First-principles data

Formula  System  Method  Remark  Formation energy ΔE_f with the Fermi level at the center of the bandgap [eV]
tetragonal zircon BiVO4  Vac_O, in the growth that favours it most  r²SCAN with HSE06 band edges  further charges may be stable  0.49